Ba2Ge2MnO7 [P-42_1m, tetragonal] was studied in r2SCAN+U and HSE06, where its low-frequency dielectric constant equals 9.1.
In2SSe2 [I4_1md, tetragonal] was studied in r2SCAN and r2SCAN+rVV10, where its low-frequency dielectric constant equals 7.9.
Within DFT-r2SCAN, Li10O10PbSi2 [C2/m, monoclinic] is found to have a low-frequency dielectric constant of 11.4.
Within PBEsol+U, hexagonal perovskite Ba3O9Ru2Yb is found to have a low-frequency dielectric constant of 29.9.
Cr2O8RbSc [P-3m1, trigonal] was studied in DFT-r2SCAN (remark: has imaginary modes), where its low-frequency dielectric constant equals 9.2.
Within DFT-r2SCAN, Li4TaNb3O12 [R3] is found to have a low-frequency dielectric constant of 36.0.
Na4O4Ti [P-1, triclinic] was studied in DFT-r2SCAN, where its low-frequency dielectric constant equals 6.3.
Within r2SCAN and r2SCAN+rVV10, Rb2S5 [P212121] is found to have a low-frequency dielectric constant of 6.2.
Ba3Mo2O18P4 [P-1, triclinic] was studied in r2SCAN+U and HSE06, where its low-frequency dielectric constant equals 10.9.
Within DFT-r2SCAN, Sr3AgSbO6 [R-3c] is found to have a low-frequency dielectric constant of 13.6.
Within DFT-r2SCAN, H2O3PTl [Pna2_1, orthorhombic] is found to have a low-frequency dielectric constant of 8.2.
La2TiVS6 [P21/c] was studied in r2SCAN and PBEsol+U, where its low-frequency dielectric constant equals 40.3.
FeGaO6Sb [C2/c, monoclinic] was studied in r2SCAN+U and HSE06, where its low-frequency dielectric constant equals 29.1.
In2MgSe4 [R-3m, rhombohedral] was studied in r2SCAN and r2SCAN+rVV10, where its low-frequency dielectric constant equals 10.3.
Ba2CoO4 [P2_1/c, monoclinic] was studied in r2SCAN+U and HSE06, where its low-frequency dielectric constant equals 17.1.
Within r2SCAN+U and HSE06, CaZnNiF6 [P42nm] is found to have a low-frequency dielectric constant of 6.5.
Within DFT-r2SCAN, BeS2Zn [I-42d, tetragonal] is found to have a low-frequency dielectric constant of 8.0.
Ba2Mg2Sb3 [C2/m, monoclinic] was studied in r2SCAN and r2SCAN+rVV10, where its low-frequency dielectric constant equals 16.2.
CaHfO3 [P4mm, tetragonal] was studied in DFT-r2SCAN, where its low-frequency dielectric constant equals 41.0.
Within r2SCAN and r2SCAN+rVV10, W3Se2S4 [P3m1] is found to have a low-frequency dielectric constant of 10.7.
Within DFT-r2SCAN, brownmillerite Sr2In2O5 [Ima2] is found to have a low-frequency dielectric constant of 12.9.
Within r2SCAN and HSE06, AgRu(SO4)2 [C2/m] is found to have a low-frequency dielectric constant of 7.9.
ClEuO3Se [Pnma, orthorhombic] was studied in r2SCAN and HSE06, where its low-frequency dielectric constant equals 8.9.
Within DFT-r2SCAN, BiGeF5 [P1] is found to have a low-frequency dielectric constant of 15.6.
BrCr2O4P [P2_1/c, monoclinic] was studied in r2SCAN+U and HSE06, where its low-frequency dielectric constant equals 10.0.
Within r2SCAN+U and HSE06, MgV2O2F6 [P1] is found to have a low-frequency dielectric constant of 6.3.
Within DFT-r2SCAN, BaSi(PO4)2 [C2/m] is found to have a low-frequency dielectric constant of 8.0.
Within DFT-r2SCAN, Pt2In2O7 [Fd-3m] is found to have a low-frequency dielectric constant of 13.1.
Within r2SCAN+U and PBEsol+U, GaNi2S3 [Cc, monoclinic] is found to have a low-frequency dielectric constant of 12.7.
CsFO3S [P2_1/c, monoclinic] was studied in DFT-r2SCAN, where its low-frequency dielectric constant equals 5.0.
Within DFT-r2SCAN, B2S4Sr [P2_1/c, monoclinic] is found to have a low-frequency dielectric constant of 9.6.
BCa3O3P [P6_3/mmc, hexagonal] was studied in DFT-r2SCAN, where its low-frequency dielectric constant equals 13.3.